Ba2IrS6 (Fm-3m) | DFT-PBEsol | density of electronic states g(E) within roughly 0.2 eV on either side of the Fermi level 1.068 states/eV per atom
Mg4AuCu2Al (C2/m), +0.75% shear strain between [100] and [010] | DFT-PBEsol | density of electronic states g(E) within roughly 0.2 eV on either side of the Fermi level 0.285 states/eV per atom | energy relative to the unstrained structure 0.108 meV/atom | shear component of the stress tensor 0.274 GPa
tetragonal Pt6CrV (#123) | DFT-r2SCAN | density of electronic states g(E) within roughly 0.2 eV on either side of the Fermi level 1.010 states/eV per atom | spin polarization near the Fermi level 47.27 % | largest local magnetic moment (spin contribution) 3.391 Bohr magnetons
monoclinic Sn2Mg5SrO (#8) | DFT-PBEsol | density of electronic states g(E) within roughly 0.2 eV on either side of the Fermi level 0.324 states/eV per atom
orthorhombic Pd5Co (#65) | PBEsol+SOC | density of electronic states g(E) within roughly 0.2 eV on either side of the Fermi level 1.415 states/eV per atom | largest local magnetic moment (spin contribution) 2.094 Bohr magnetons | magnitude of the largest atomic orbital magnetic moment 0.123 Bohr magnetons
monoclinic IrPd3Te6 (#8) | MS-PBEl | density of electronic states g(E) within roughly 0.2 eV on either side of the Fermi level 0.405 states/eV per atom
monoclinic Au4Pd3Hf2 (#12), +0.8% uniaxial strain parallel to [010] | r²SCAN+D3(BJ)-ATM | density of electronic states g(E) within roughly 0.2 eV on either side of the Fermi level 0.306 states/eV per atom
monoclinic ReSnSSe3 (#6) | r²SCAN+rVV10 | density of electronic states g(E) within roughly 0.2 eV on either side of the Fermi level 0.456 states/eV per atom | spin polarization near the Fermi level 8.46 %
Ni2PtAl3 (P3m1), -0.5% biaxial strain in the (10-10) plane | DFT-PBEsol | density of electronic states g(E) within roughly 0.2 eV on either side of the Fermi level 0.496 states/eV per atom | energy relative to the unstrained structure 0.528 meV/atom | mean in-plane normal stress in the tension-positive convention -1.269 GPa
monoclinic Zn2Pd2AgAu2 (#12) | DFT-r2SCAN | density of electronic states g(E) within roughly 0.2 eV on either side of the Fermi level 0.273 states/eV per atom | isotropic shear modulus μ (Hill approximation) 27.49 GPa | Hill Young's modulus EH 77.28 GPa | Hill-averaged Poisson ratio 0.406 | longitudinal sound speed in the polycrystalline material 3.670 km/s | transverse acoustic velocity vT in polycrystalline form 1.463 km/s
cubic Cu3MoS4 (#215) | PBEsol+SOC | density of electronic states g(E) within roughly 0.2 eV on either side of the Fermi level 0.699 states/eV per atom | largest local magnetic moment (spin contribution) 0.502 Bohr magnetons | magnitude of the largest atomic orbital magnetic moment 0.045 Bohr magnetons
tetragonal PtRh3Y4 (#123) | DFT-HSE06 | density of electronic states g(E) within roughly 0.2 eV on either side of the Fermi level 0.346 states/eV per atom